TaNb<sub>3</sub>Ru<sub>4</sub>Sb<sub>4</sub> (space group P-43m, no. 215); WC (remark: doubtful: it includes the strain energy of another functional's geometry); energy relative to the composition-weighted average of TaRuSb and NbRuSb in their F-43m forms: -1.024 meV atom⁻¹